{"compound": "OH-terminated disordered RuO2 layer on Ru(0001) at 3.8 OH/nm², modelling native ruthenium oxide", "system": "reaction O-H* + Ru(tmm)(CO)3 → O-Ru(CO)3(tmm·H)* (Ru(tmm)(CO)3 = tricarbonyl(trimethylenemethane)ruthenium) at a full inhibitor layer of (dimethylamino)trimethylsilane (bound by SiMe3(NMe2) + H* → SiC3H9* + C2H7N; 2.5 per nm²), 1.57 nm² cell", "method": "r2SCAN+rVV10", "remark": "not checked against measurements; a surface atom is drawn up, over an unknown barrier; one patch of a glass that a learned potential made", "reaction energy to the adsorbed products, relative to the separated reactants [eV]": 0.84}
{"compound": "ditungsten nitride (W2N)", "space_group": "I41/amd, no. 141", "system": "hydrogen atoms randomly occupying nitrogen lattice sites, 12.0 per 100 lattice sites, or 36% of the N sites", "method": "PBEsol", "electronic density of states at the Fermi energy, N(E_F) [states/(eV atom)]": 0.43}
{"compound": "wurtzite AlN with 4.17% In and 4.17% Lu on the cation sublattice", "system": "stress-free, one quasi-random Al44In2Lu2N48 cell", "method": "PBEsol", "v_L along c at constant D [km s⁻¹]": 9.53}
{"compound": "clean TiN(100) with adsorbed HBr", "system": "coverage 0.86 per nm², intact", "method": "r2SCAN+rVV10", "remark": "this method missed its lab check; the program warned about an electronic state; at best metastable, as a reacted form is lower in r2SCAN+rVV10", "adsorption energy, negative when adsorption is favourable [eV]": -0.30}
{"compound": "the reaction 3 MoO2F2(g) + 4 CO(g) → Mo(s) + 2 MoOF3(g) + 4 CO2(g)", "method": "optB88-vdW//rev-vdW-DF2", "remark": "this method missed its lab check, putting depositions too far uphill", "electronic energy of reaction [eV]": -1.30, "Gibbs reaction energy at 200 °C, all gases at 1 bar each [eV]": -0.25, "Gibbs reaction energy at 300 °C, all gases at 1 bar each [eV]": -0.08, "Gibbs reaction energy at 400 °C, all gases at 1 bar each [eV]": 0.08}
{"compound": "α-cristobalite SiO2(101) with a surface fluorine density of 4.9 nm⁻²", "system": "etch step (*O)3SiF + ClF3(g) → (*O)2SiF2 + *OClF2 (ClF3 breaking the Si-O back bond), 1.63 nm² cell", "method": "r2SCAN+rVV10", "remark": "other bonds change too", "zero-point term in the energy of reaction, referenced to the separated reactants [eV]": 0.03}
{"compound": "dissociation of adsorbed OH into H* and O* on Ru(0001) at an O precoverage of 11.8 nm⁻²", "system": "1.02 nm² cell", "method": "harmonic transition-state theory on rev-vdW-DF2", "remark": "this method missed its lab check on clean surfaces' barriers; the layer rearranges into a higher form than its reference, and a lower one may exist", "log₁₀ of the forward rate constant k_f (s⁻¹) at 200 °C": 0.0, "log₁₀ of the forward rate constant k_f (s⁻¹) at 300 °C": 2.3, "log₁₀ of the forward rate constant k_f (s⁻¹) at 400 °C": 3.9, "log10 of the backward rate constant in site⁻¹ s⁻¹ at 300 °C and unit coverages": 5.0}
{"compound": "hydroxylated monoclinic HfO2(-111), with 2.3 terminal OH and 2.3 bridging OH per nm²", "system": "C atom (in C3H9HfNO; bonded to 2 H, N and C) of the adsorbed product of the step (O)2Hf(NEtMe)2* + H2O → (O)2Hf(NEtMe)(OH)* + HNEtMe (earlier: Hf(NEtMe)4 binds at O-H and loses NEtMe as HNEtMe, then the grafted group loses NEtMe as HNEtMe to another O-H), coverage 0.76 per nm²", "method": "PBEsol ΔSCF on r2SCAN+rVV10 geometries", "remark": "its lab check passed, but had no case like this; the product may have lower forms", "E_B(C 1s) (adsorbate-free surface E_vac = 0, calibrated to one experimental line) [eV]": 290.77}
{"compound": "amorphous InGaZnO4 with 6.9 OH per nm²", "system": "surface Ga atom (bonded to 4 O, and to Cl of the adsorbate; 2.0 Å below the adsorbate-free surface's top heavy atom) beside intact adsorbed AlCl3, coverage 0.86 per nm²", "method": "HSE06 ΔSCF on r2SCAN+rVV10 geometries", "remark": "its lab check passed, but had no case like this; one small patch, and a learned potential made the glass; the surface is metastable, as it has a lower form; a bond of the surface opens", "Ga 2p3/2 CLS relative to the substrate component [eV]": 1.07}
{"compound": "Si(100)-(2×1), with one F on each dimer atom", "system": "etch step (*Si)2(*SiF)CF + F2(g) → (*Si)(*SiF)CF2 + *SiF (F2 breaking the C-Si back bond; C in place of the reacting Si atom), 1.18 nm² cell", "method": "r2SCAN+rVV10", "zero-point term in the energy of reaction, referenced to the separated reactants [eV]": 0.10}
{"compound": "lutetium tetraboride (LuB4)", "space_group": "P4/mbm, no. 127", "system": "r2SCAN structure", "method": "LAK", "ballistic-limit conductance per cross-sectional area, current crossing the (001) plane [×10¹⁵ S/m²]": 0.362, "ballistic-limit conductance per cross-sectional area, current crossing the (100) plane [×10¹⁵ S/m²]": 0.215, "ballistic-limit conductance per cross-sectional area, current crossing the (110) plane [×10¹⁵ S/m²]": 0.209, "ballistic-limit conductance per cross-sectional area, current crossing the (101) plane [×10¹⁵ S/m²]": 0.326, "ballistic-limit conductance per cross-sectional area, current crossing the (111) plane [×10¹⁵ S/m²]": 0.302}
{"compound": "clean Co(0001)", "system": "MoO2Cl2 adsorbed on a full inhibitor layer of acetic acid (bound by AcOH → C2H3O2* + ½ H2; 6.8 per nm²), less one molecule per cell,, 1.47 nm² cell", "method": "transition-state theory on optB88-vdW//r2SCAN+rVV10", "remark": "not checked against measurements; the inhibitors move aside, over an unknown barrier; with estimated vibrations", "Arrhenius activation energy E_a,des for desorption of the intact molecule, T = 400 °C [eV]": 1.26, "common logarithm of k_des in s⁻¹ for the molecularly adsorbed species leaving intact at 250 °C": 5.1, "common logarithm of k_des in s⁻¹ for the molecularly adsorbed species leaving intact at 400 °C": 7.8, "common logarithm of k_des in s⁻¹ for the molecularly adsorbed species leaving intact at 550 °C": 9.5}
{"compound": "silicon carbide (SiC)", "space_group": "P63mc, no. 186", "system": "Ge_C at a triple Shockley stacking fault (3SSF) of type (5,3) on (0001), 4H polytype, Zhdanov numbers counted towards the Si face, charge 0, relative to its cubic site in the bulk", "method": "HSE06 on r2SCAN geometries (VASP)", "remark": "not checked against measurements", "segregation energy in a cubic-stacked layer 0.9 Å from the fault centre towards the cation face [eV]": 0.007, "site energy E_site in cubic (ABC) stacking at a distance of 1.6 Å from the central plane of the fault in the anion-face direction [eV]": 0.025, "site energy at 3.5 Å from the fault center toward the cation face (hexagonal stacking) [eV]": 0.001}
{"compound": "the gas-phase reaction B(CH2Ph)Cl2 → BCl2 + CH2Ph", "method": "CCSD(T)//PBE0-D3(BJ)", "remark": "not checked against measurements", "bond dissociation enthalpy at 298 K [kJ mol⁻¹]": 382.6}
{"compound": "CN on the mixed aluminum/scandium-terminated Al3Sc (111) surface", "method": "rev-vdW-DF2", "remark": "this method missed its lab check; the surface itself rearranges", "ΔE_form with CH4, NH3 and H2 gases as the energy reference [eV]": 1.83}
{"compound": "β-Ga2O3", "space_group": "C2/m", "system": "Na on Ga's site, charge -1, spin 1/2, on the Ga site with 6 O at a mean 2.00 Å, about C1 symmetry, nucleus: Ga with 6 O at 1.94 to 2.07 Å, 4.45 Å from the atom with the most spin", "method": "HSE06", "remark": "the isotropic part lacks core polarization", "isotropic hyperfine parameter a(⁶⁹Ga) [MHz]": -6.27, "dipolar hyperfine coupling T(⁶⁹Ga) (A∥ = A_iso + 2T) [MHz]": 0.77}
{"compound": "pseudomorphic Al on V(100)", "method": "PBEsol", "remark": "the same calculation in r2SCAN+rVV10 missed its lab check on wetting", "energy change per atom on transferring metal from its unstrained bulk to monolayer 1 (negative when it wets) [eV]": -1.11, "incremental formation energy per atom of layer 2 vs. unstrained bulk metal [eV]": 0.14, "incremental formation energy per atom of layer 3 vs. unstrained bulk metal [eV]": 0.02, "first-monolayer wetting energy per unit area relative to the bulk metal (negative = wetting) [J/m^2]": -2.04, "E_b(1 ML) = (E_slab + N E_atom − E_ML/slab)/N [eV]": 4.92, "energy cost per atom of placing the first monolayer in the second layer, with the substrate's top layer above it [eV]": 1.24}
{"compound": "gas-phase reaction Ge(mmp)2 → Ge(mmp) + mmp", "system": "mmp: 1-methoxy-2-methyl-2-propoxo", "method": "a collision-limit estimate on ωB97M(2)//PBE0-D3(BJ)", "remark": "not checked against measurements", "upper-bound log10 k(p→∞) at 200 °C, with k in s⁻¹": -24.1, "upper-bound log10 k(p→∞) at 300 °C, with k in s⁻¹": -16.1, "upper-bound log10 k(p→∞) at 400 °C, with k in s⁻¹": -10.5}
{"compound": "wurtzite AlN", "space_group": "P63mc", "system": "Ge on N's site, charge +2, spin 3/2, about C3v symmetry, nucleus: Al with 4 N at 1.86 to 2.11 Å, 1 Ge at 2.44 Å and 3 Al at 2.61 Å, 2.44 Å from the atom with the most spin", "method": "HSE06", "remark": "the isotropic part lacks core polarization", "²⁷Al isotropic hyperfine coupling constant [MHz]": -14.5, "b(²⁷Al) = (A_∥ − A_iso)/2 [MHz]": 2.99}
{"compound": "Cu2O(100) surface bearing 5.6 bridging OH groups per nm², representing the native oxide of copper", "system": "reaction Hf(NMe2)4 → Hf(NMe2)3* + NMe2* (Hf(NMe2)4 = tetrakis(dimethylamido)hafnium) at a full inhibitor layer of ethanol (bound by EtOH + OH* → C2H5O* + H2O; 5.6 per nm²), less one molecule per cell,, 1.43 nm² cell", "method": "optB88-vdW//r2SCAN+rVV10", "remark": "not checked against measurements; other bonds change too", "reaction energy to the adsorbed products, relative to the separated reactants [eV]": 0.42}
{"compound": "WOI* → WI* + O* on W(110)", "method": "rev-vdW-DF2", "remark": "this method puts whole depositions too far uphill; a pose with a barely broken bond is lower", "reaction energy with each species adsorbed separately [eV]": 0.26}
{"compound": "Ti3B4", "space_group": "Immm, no. 71", "method": "HSE06", "remark": "not checked against measurements", "ballistic-limit conductance per cross-sectional area, current crossing the (001) plane [×10¹⁵ S/m²]": 0.363, "ballistic-limit conductance per cross-sectional area, current crossing the (100) plane [×10¹⁵ S/m²]": 0.701, "ballistic-limit conductance per cross-sectional area, current crossing the (010) plane [×10¹⁵ S/m²]": 0.398, "ballistic-limit conductance per cross-sectional area, current crossing the (110) plane [×10¹⁵ S/m²]": 0.591, "ballistic-limit conductance per cross-sectional area, current crossing the (101) plane [×10¹⁵ S/m²]": 0.690, "ballistic-limit conductance per cross-sectional area, current crossing the (011) plane [×10¹⁵ S/m²]": 0.400}
{"compound": "O vacancy near the amorphous HfO2/amorphous InGaZnO4 interface", "system": "1.9 Å into the amorphous HfO2 from interface 1, total charge +1, reaction: H in the O vacancy → the vacancy + H on a nearby anion", "method": "r2SCAN", "remark": "one path at one site in one model; only H's modes are counted; not checked against measurements", "ΔE_ZPE‡ (forward, H) [eV]": -0.117, "ΔE_ZPE‡ (forward, D) [eV]": -0.083, "change in reverse barrier height due to zero-point energy, H case [eV]": -0.221, "ΔZPE of the reverse barrier with deuterium [eV]": -0.157, "ΔZPE of reaction for H [eV]": 0.104, "ΔE_ZPE (reaction, D) [eV]": 0.074}
{"compound": "gaseous ZnCl2(OH2)", "system": "name: aquadichlorozinc", "method": "ωB97M-V//ωB97X-D3(BJ)", "remark": "not checked against measurements", "vertical ionization potential [eV]": 11.03, "adiabatic ionization energy (AIE) [eV]": 10.40, "vertical first electron affinity [eV]": 0.03, "AEA to a weakly bound anionic complex of fragments [eV]": 1.00, "vertical photodetachment energy of the anion (loosely associated fragments) [eV]": 2.82}
{"compound": "monolayer of MoS2, then modified (added O: 0.7 per nm²)", "system": "recoil ejection of O from the surface, kick along the outward normal to the O atom, which has 1 O-S bond to the surface and is outermost, 1.40 nm² cell at 0 K", "method": "r2SCAN molecular dynamics", "remark": "not checked against measurements; from the kinematics of one elastic head-on hit from behind, so not a sputtering threshold", "minimum He ion energy needed to transfer the threshold recoil energy [eV]": 6.44, "minimum Ne ion energy needed to transfer the threshold recoil energy [eV]": 4.18, "minimum Ar ion energy needed to transfer the threshold recoil energy [eV]": 5.04, "minimum Kr ion energy needed to transfer the threshold recoil energy [eV]": 7.65, "minimum Xe ion energy needed to transfer the threshold recoil energy [eV]": 10.6, "electron energy at which the maximum energy transfer T_max equals the threshold recoil energy [keV]": 29.2}
{"compound": "monoclinic P21/c Hf0.5Zr0.5O2 with 6.25% cation-site Gd doping and 1.56% of O sites vacant for charge compensation", "system": "clamped to the polar phase's (111) plane at +2% biaxial strain, in its own lowest orientation, one quasi-random Hf15Zr15Gd2O63 cell", "method": "HSE06 on r2SCAN+rVV10 geometries", "remark": "not checked against measurements; 4f levels left out", "theoretical VBM–CBM gap (counting any defect levels) [eV]": 5.25}
{"compound": "the gas-phase oxidative addition Rh(acac)(cod) + HCl → RhH(acac)(cod)Cl", "system": "acac: acetylacetonate, cod: 1,5-cyclooctadiene", "method": "transition-state theory with Eckart tunneling on PBE0-D3(BJ)//ωB97X-D3(BJ)", "remark": "the same calculation in ωB97M-V missed its lab check on rates; may be far slower at low pressure", "log₁₀[k_∞(100 °C)/(cm³ molec⁻¹ s⁻¹)]": -20.7, "log₁₀[k_∞(200 °C)/(cm³ molec⁻¹ s⁻¹)]": -19.2, "log₁₀[k_∞(300 °C)/(cm³ molec⁻¹ s⁻¹)]": -18.1, "log₁₀[k_∞(400 °C)/(cm³ molec⁻¹ s⁻¹)]": -17.4}
{"compound": "dissociative electron attachment to gas-phase SiH(NCO) yielding Si(NCO)⁻ + H", "method": "B2GP-PLYP-D3(BJ)//ωB97X-D3(BJ)", "remark": "not checked against measurements", "E_th (thermochemical, 0 K) [eV]": 1.80}
{"compound": "gaseous NbCl5(NH3)", "system": "name: amminepentachloroniobium", "method": "ωB97X-D3(BJ)", "maximum bond angle θ(Cl-Nb-N) [degrees]": 179}
{"compound": "single Ag-for-Ni substitution 0.3 Å under the mixed Ni–Si termination of NiSi(111)", "system": "axes b < a < c", "method": "r2SCAN+rVV10 on rescaled rev-vdW-DF2 geometries", "remark": "the same calculation in rev-vdW-DF2 missed its lab check on pure metals", "Ag_Ni defect formation energy (μ_Ag from solid Ag, μ_Ni from ferromagnetic bulk Ni) [eV]": 1.33, "energy of the impurity at this site relative to the same kind of site 4.0 Å deep (negative means more stable here) [eV]": -1.18}
{"compound": "ordered Hf0.5Zr0.5O2", "space_group": "Cmmm, no. 65", "system": "C replacing O, on the 4g site with 1 Hf + 2 Zr neighbours at a mean 2.10 Å", "method": "r2SCAN with HSE06 band edges", "remark": "a further charge may be stable", "highest thermodynamically stable charge state [e]": 4, "minimum stable charge q_min [e]": -2}
{"compound": "F occupying the oxygen site in a-In2O3", "system": "Fermi level at the conduction band minimum, against ½F2 and ½O2", "method": "DD-PBE0", "remark": "a learned potential made the glass; not checked against measurements; the sites that gave a value needn't be typical; some sites trap no further electrons; some of its traps are shallow in r2SCAN, and may ionise in a larger cell", "formation energy standard deviation among defect sites, charge -1 [eV]": 0.79}